US4Cl (P-1) / r2SCAN+rVV10 / U 6d electron count per atom (filled states) 2.6 / U 5f electron count per atom (filled states) 2.8 / U 5f-band center vs. VBM (occupied states) -1.16 eV / S 3p electron count per atom (filled states) 4.1 / S 3p-band center vs. VBM (occupied states) -3.30 eV / Cl 3p electron count per atom (filled states) 5.4
rhombohedral CdInSbTe (R3m, rhombohedral) / r2SCAN+rVV10 shifted to the HSE06 gap / refractive index for 589 nm light polarised normal to the c axis 3.56 / RI at 589 nm (along c) 3.75
tetragonal BaEuAg2S2F2 (P4mm, tetragonal) / DFT-r2SCAN / ω_p 0.75 eV / root-mean-square Fermi velocity 1.34 ×10⁵ m/s / resistivity–mean free path product (ρλ) 249 ×10⁻¹⁶ Ω m² / smallest principal plasma frequency 0.60 eV / largest intraband plasma frequency 0.81 eV / resistivity scaling figure of merit ρλ for the best axis 207 ×10⁻¹⁶ Ω m²
hexagonal Ba2RhCuSb2 (P-6m2, hexagonal) / r2SCAN+rVV10 / optical reflectivity R at 450 nm 33 % / optical reflectivity R at 550 nm 36 % / optical reflectivity R at 633 nm 40 % / optical reflectivity R at 650 nm 42 %